Calculated properties

Task: estimate the PBEsol result for Si substituting for Ga (site 3 of 3) in InGa3P4 [R3m] (under +3% of biaxial strain in the (0001) plane ({111} on the underlying cubic axes), 1 in 12).
Answer: substitution energy E_sub 1.1 eV

Q: What does PBEsol give for Sn2SiGeSe8 [P-1]?
A: The average volume per atom is 24 Å³ per atom.

Q: What does r2SCAN give for a neutral Ti vacancy (V_Ti) in Ti3O [P-31c] (in the titanium-rich limit, using a cell of 48 atoms)?
A: The E_form is 3.0 eV.

Task: estimate the PBE result for Sc4InN5 [Immm].
Answer: calculated electronic band gap 0.6 eV

Task: estimate the PBE0@PBE result for the (110) zincblende aluminum phosphide surface [F-43m] (slab thickness = 13.6 Å).
Answer: electron affinity (EA) 4.2 eV

Q: What does PBE give for Fe substituting for Mn in MnS [R-3m] (1 in 14)?
A: The lattice parameter along the a axis is 3.628 angstrom, the c is 8.824 angstrom, the average distance from the dopant site to its 6 nearest neighbors is 2.523 angstrom and the ΔV_atom/V_atom is -0.919 %.

Task: estimate the PBEsol result for a (0001) film of Cu (about 14 Å thick, with Co for the outermost Cu).
Answer: mean nearest-neighbor separation 2.504 angstrom, height difference Δz between the highest and lowest atoms 12.29 angstrom and d_NN between a substituted site and the rest of the film 2.492 angstrom

Q: What does MACE-MPA-0 (machine-learned potential) give for the (111) Cu3Au-type MnPt3 surface (slab thickness = 8.9 Å)?
A: The E_surf is 1.7 J m⁻².

Task: estimate the PBEsol result for a P substitutional on O (P_O) (3-fold site) in InGaO3 [P63/mmc] (1 out of 18) (remark: doubtful: it includes the strain energy of another functional's geometry).
Answer: substitution energy E_sub 6.0 eV

Q: What does r2SCAN give for a 2D sheet of Sn2SeS3?
A: The electron affinity (EA) is 5.3 eV.

Task: estimate the PBEsol result for Ta3Hf2C5 [Cm].
Answer: average distance d_avg from Hf to the 6 nearest atoms 2.338 angstrom

Task: estimate the PBE result for TaWMoRu [F-43m].
Answer: average DOS within approximately ±0.4 eV of the Fermi level 0.759 states/eV per atom